1. InGaZnO4 (R3m) with F on 1.56% of the O sites (7.7×10²⁰ cm⁻³), crystal with Ga and Zn in separate layers, periodic array of neutral dopants, site beside 1 Ga and 3 Zn, at the undoped r2SCAN lattice, site symmetry 3m, no spin-orbit coupling: DFT-r2SCAN (remark: the same calculation in HSE06 missed its lab check; another form is close in energy, and other methods may prefer it) theoretical change in the band gap (undoped host with as many electrons in jellium) -0.001 eV, rise of the absorption edge (undoped host with as many electrons in jellium) 1.007 eV, optical effective mass (undoped host with as many electrons in jellium) 0.390 m_e, unscreened plasma energy (undoped host with as many electrons in jellium) 1.65 eV
2. bulk SiGe (F-43m) in which 3.12% of the silicon sites are occupied by boron (impurity density 7.3×10²⁰ cm⁻³), ordered-alloy model without spin-orbit coupling, periodic arrangement of neutral dopant atoms, undoped bulk r2SCAN cell dimensions: HSE06 on r2SCAN geometries (remark: this method missed its lab check) theoretical change in the band gap (undoped host with as many holes in jellium) -0.006 eV, optical effective mass (undoped host with as many holes in jellium) 0.321 m_e, unscreened plasma energy (undoped host with as many holes in jellium) 1.77 eV
3. bulk InAs (F-43m) in which 3.7% of the arsenic sites are occupied by carbon (impurity density 6.6×10²⁰ cm⁻³), periodically arranged neutral impurities, cell dimensions from r2SCAN+rVV10 for the undoped crystal, no spin-orbit interaction: DFT-r2SCAN (remark: the same calculation in HSE06 missed its lab check) theoretical change in the band gap (undoped host with as many holes in jellium) 0.012 eV, rise of the absorption edge (undoped host with as many holes in jellium) 0.442 eV, optical effective mass (undoped host with as many holes in jellium) 0.482 m_e, unscreened plasma energy (undoped host with as many holes in jellium) 1.37 eV
4. bulk GaAs (F-43m) in which 3.7% of the arsenic sites are occupied by silicon (impurity density 8.1×10²⁰ cm⁻³), periodic neutral impurities, r2SCAN lattice of the undoped host, spin-orbit coupling neglected: HSE06 on r2SCAN geometries (remark: this method missed its lab check) theoretical change in the band gap (undoped host with as many holes in jellium) -0.024 eV, rise of the absorption edge (undoped host with as many holes in jellium) 0.465 eV, optical effective mass (undoped host with as many holes in jellium) 0.404 m_e, unscreened plasma energy (undoped host with as many holes in jellium) 1.67 eV